Computed values

amorphous SiO2 with 4.1 OH per nm², reaction C4H11O2Si* + H* → C4H10 + H2O2Si* at a full inhibitor layer of butyltrihydroxysilane (bound by Si(nBu)(OH)3 + H* → SiC4H11O2* + H2O; 2.8 per nm²), 1.45 nm² cell / transition-state theory on optB88-vdW//r²SCAN+rVV10 (remark: r2SCAN+rVV10 missed its lab check on layers' densities and losses; a higher saddle may lie on the way; one patch of a glass that a learned potential made; the slab has a lower form; with estimated vibrations) / log10(r_net / s⁻¹) per site at 150 °C, competing reactions neglected: -17.5 / log10(r_net / s⁻¹) per site at 250 °C, competing reactions neglected: -11.7 / log10(r_net / s⁻¹) per site at 350 °C, competing reactions neglected: -7.7 / log10(r_net / s⁻¹) per site at 450 °C, competing reactions neglected: -4.9